DFT results

[r²SCAN+D4] trigonal Ag3RbSe2 (space group No. 164), Br substitutional on Se, 1 out of 12: total magnetization of the cell = 1 μ_B, largest single-site spin moment (m_max) = 0.165 μ_B
[r²SCAN] sphalerite-type CdTe, Ta substitutional on Cd, 1 out of 16 (remark: doubtful: the moment doesn't fit the electron count, so bands are partly filled on this k-mesh): total magnetization of the cell = 2.75 μ_B, largest single-site spin moment (m_max) = 1.552 μ_B
[HSE] In3Ga2Al2P7 (space group R3m), neutral Ga vacancy (site 1 of 2), 42-atom cell (remark: doubtful): total magnetization of the cell = 0.500 μ_B, largest single-site spin moment (m_max) = 0.093 μ_B
[OFR2] tetragonal RaHN (space group No. 107), neutral Ra vacancy, 24 atoms per supercell: total magnetization of the cell = 2 μ_B, largest single-site spin moment (m_max) = 0.244 μ_B
[GGA-PBEsol] HfGeO4 (space group I41/a), Cr substituting for Ge, 1 in 4: total magnetization of the cell = 2 μ_B, largest single-site spin moment (m_max) = 1.564 μ_B
[HSE] Ga4Al4As7Sb (space group Cm), neutral As vacancy (site 3 of 7), 32-atom cell (remark: doubtful): total magnetization of the cell = 0.500 μ_B, largest single-site spin moment (m_max) = 0.052 μ_B
[GGA-PBEsol] palmierite-type Nb2Ba3O8, H substitutional on O (2-fold site), 1 out of 16: total magnetization of the cell = 1 μ_B, largest single-site spin moment (m_max) = 0.220 μ_B
[SCAN+rVV10] hexagonal NiRbBr3 (space group No. 194), neutral Ni vacancy, 30 atoms per supercell (remark: not the ground state): total magnetization of the cell = 8 μ_B, largest single-site spin moment (m_max) = 1.502 μ_B
[LDA] hexagonal perovskite Nb4Ba5O15, Hf substitutional on Nb (3-fold site), 1 out of 4: total magnetization of the cell = 1 μ_B, largest single-site spin moment (m_max) = 0.298 μ_B
[HSE] CuHg2GaSe4 (space group I-42m), neutral Cu-on-Ga antisite, 32-atom cell (remark: doubtful): total magnetization of the cell = 0.000 μ_B
[LDA] monoclinic Ba3SSe2 (space group No. 15), Sb substitutional on S, 1 out of 6: total magnetization of the cell = 1 μ_B, largest single-site spin moment (m_max) = 0.551 μ_B
[r²SCAN+rVV10] LuHCl, C substitutional on H in a sheet, 1 out of 8: total magnetization of the cell = 1 μ_B, largest single-site spin moment (m_max) = 0.201 μ_B
[TASK] MgAl2O4 spinel (space group Fd-3m), Lu substituting for Mg, 1 in 8 (remark: doubtful): total magnetization of the cell = 0.394 μ_B, largest single-site spin moment (m_max) = 0.030 μ_B
[GGA-PBEsol] triclinic W3Mg6O14N (space group No. 1), far configuration: total magnetization of the cell = 2 μ_B, largest single-site spin moment (m_max) = 0.584 μ_B
[r²SCAN] rhombohedral CaBaSbBr (space group No. 166), neutral Ca vacancy, 32 atoms per supercell: total magnetization of the cell = 2 μ_B, largest single-site spin moment (m_max) = 0.313 μ_B
[r²SCAN+rVV10] cristobalite-type GeO2 (space group No. 92), Fe substitutional on Ge, 1 out of 8: total magnetization of the cell = 4 μ_B, largest single-site spin moment (m_max) = 3.073 μ_B
[HSE06+D3(BJ)] trigonal AlGa7Te2Se6 (space group No. 156), Cl substitutional on Se (site 5 of 6), 1 out of 18 (remark: doubtful): total magnetization of the cell = 1 μ_B
[SCAN+rVV10] Hf4ZrSSe9 (space group P3m1), neutral Hf vacancy (site 1 of 4), 45-atom cell (remark: doubtful: the moment doesn't fit the electron count, so bands are partly filled on this k-mesh): total magnetization of the cell = 2.997 μ_B, largest single-site spin moment (m_max) = 0.332 μ_B
[GGA-PBEsol] rhombohedral Cd2YSbO6 (space group No. 146), neutral Sb vacancy, 40 atoms per supercell: total magnetization of the cell = 5 μ_B, largest single-site spin moment (m_max) = 0.605 μ_B
[HISS] antiferrodistortive TiSrO3, Br substitutional on O (6-fold site), 1 out of 24 (remark: doubtful): total magnetization of the cell = 0.500 μ_B, largest single-site spin moment (m_max) = 0.056 μ_B
[GGA-PBEsol] Sr3SSe2 (space group Immm), neutral Se vacancy, 30-atom cell (remark: doubtful): total magnetization of the cell = 0.145 μ_B, largest single-site spin moment (m_max) = 0.003 μ_B
[r²SCAN] MgY2O4 (space group Imma), Sr substituting for Y (6-fold site), 1 in 8: total magnetization of the cell = 1 μ_B, largest single-site spin moment (m_max) = 0.203 μ_B
[r²SCAN] orthorhombic V3O7 (space group No. 59), neutral vanadium vacancy (8-fold site), 40 atoms per supercell: total magnetization of the cell = 1 μ_B, largest single-site spin moment (m_max) = 0.804 μ_B
[MS1] Li4ZnN2 (space group R-3m), neutral Li-on-Zn antisite, 28-atom cell (remark: doubtful: the moment doesn't fit the electron count, so bands are partly filled on this k-mesh): total magnetization of the cell = 0.711 μ_B, largest single-site spin moment (m_max) = 0.138 μ_B
[r²SCAN] orthorhombic Mo3WS4Se4 (space group No. 44), As substitutional on S (next to 2 Mo and 1 W), As doping level: 12.5% (remark: doubtful: the moment doesn't fit the electron count, so bands are partly filled on this k-mesh): total magnetization of the cell = 0.653 μ_B, largest single-site spin moment (m_max) = 0.123 μ_B
[r²SCAN+rVV10] orthorhombic Y3O4Cl (space group No. 63), neutral Cl vacancy, 32 atoms per supercell: total magnetization of the cell = 1 μ_B, largest single-site spin moment (m_max) = 0.018 μ_B
[GGA-PBEsol] Li2CaHfF8 (space group I-4), Se substituting for F (next to 1 Hf and 1 Li), 1 in 32: total magnetization of the cell = 1 μ_B, largest single-site spin moment (m_max) = 0.514 μ_B
[TM] monoclinic Al3Ga3P4As2 (space group No. 8), neutral Al vacancy (next to 4 P), 36 atoms per supercell (remark: doubtful: the moment doesn't fit the electron count, so bands are partly filled on this k-mesh): total magnetization of the cell = 1.222 μ_B, largest single-site spin moment (m_max) = 0.253 μ_B
[rVV10] monoclinic TiZr2S4Se2 (space group No. 8), neutral S vacancy (site 4 of 4), 36 atoms per supercell (remark: doubtful: it relaxed to a cell whose proportions differ from the given one's by over 8%): total magnetization of the cell = 1.915 μ_B, largest single-site spin moment (m_max) = 0.324 μ_B
[r²SCAN+D3(BJ)-ATM] monoclinic Ga2In3Sc3N8 (space group No. 10), neutral In vacancy (site 2 of 2), 32 atoms per supercell (remark: doubtful: the moment doesn't fit the electron count, so bands are partly filled on this k-mesh): total magnetization of the cell = 2.449 μ_B, largest single-site spin moment (m_max) = 0.305 μ_B
[SOGGA] orthorhombic HfCuKS3 (space group No. 63), neutral Cu on the Hf site, 36 atoms per supercell (remark: doubtful: the moment doesn't fit the electron count, so bands are partly filled on this k-mesh): total magnetization of the cell = 0.692 μ_B, largest single-site spin moment (m_max) = 0.186 μ_B
[HLE17] ilmenite-type TiMgO3, Cd substitutional on Ti, Cd doping level: 25%: total magnetization of the cell = 2 μ_B, largest single-site spin moment (m_max) = 0.519 μ_B